crystal	symmetry	case	functional	remark	result
KYHfTiO6	P21/c	-	r²SCAN+rVV10	-	shear modulus 55 GPa; Young's modulus 144 GPa
PtTi2O6	No. 136	-	r²SCAN+U	-	density 6.71 g/cm³; energy above competing phases 21 meV/atom
RbLi2Sc3O6	No. 10	-	r²SCAN+rVV10	-	volume 12.0 Å³ per atom
Ba3NTe(100) surface	No. 63	-	PBEsol	-	surface energy 0.30 J/m²
KB4CN3	No. 187	-	HSE06	-	theoretical band gap 2.41 eV
Li2PaI6	No. 163	-	r²SCAN+rVV10	the magnetic order is undecided	net moment 0.00 μB per atom
Na2PtAu3	No. 166	-	r2SCAN	-	net moment 0.00 μB per atom
Ni5Cu8Te2	No. 38	-	r2SCAN	the magnetic order is undecided	largest atomic moment 0.15 μB; magnetisation 0.02 T; size of the spin polarisation at Fermi level 8 %; lead of parallel spins over the best other order 1 meV per magnetic atom
Na4Mg4GaAl3H24	P-31c	-	HSE06	-	theoretical band gap with spin-orbit coupling 4.08 eV
Ti12Ta8PdPt2Au9C16	No. 164	-	r2SCAN	with spin-orbit coupling	energy above competing phases 46 meV/atom
Ni2Pt	No. 10	-	r2SCAN	-	shear modulus 95 GPa; Young's modulus 249 GPa
delta-WN	P-6m2	-	r2SCAN	-	net moment 0.00 μB per atom
BaCa4Pt2In	C2/m	-	r2SCAN	-	shear modulus 17 GPa; Young's modulus 44 GPa
Zr2Fe3Al	R-3m	-	r2SCAN	-	bulk modulus 130 GPa
InGeSe	R-3m	-	r²SCAN+rVV10	-	density 5.42 g/cm³; energy above competing phases 6 meV/atom; cohesive energy 3.56 eV/atom
La2NiBi(102) surface	No. 62	NSP calculation	PBEsol	-	surface energy 0.90 J/m²
Zr6Pd16In7	No. 225	-	r2SCAN	-	net moment 0.00 μB per atom
LiSc7Ta4WC9F6	Cm	-	r2SCAN	-	energy of formation -1.78 eV per atom
V2GaAl20	No. 227	-	r2SCAN	-	density 3.19 g/cm³; energy above competing phases 35 meV/atom; cohesive energy 3.74 eV/atom; states at Fermi level 0.37 per eV per atom
Co2ZrGe	Pnma	-	r2SCAN	-	largest atomic moment 1.26 μB; magnetisation 0.00 T; size of the spin polarisation at Fermi level 0.00 %; lead of parallel spins over the best other order -48 meV per magnetic atom
Mg2Hf2C	No. 164	-	r2SCAN	-	volume 19.1 Å³ per atom
AuIn7Ga8Al16O48	No. 3	-	HSE06	-	energy of formation -2.31 eV per atom
B37N35	Cm	-	r2SCAN	-	energy of formation -1.28 eV per atom
CaFe2O4-type CaGa2O4	-	-	r2SCAN	-	energy of formation -2.45 eV per atom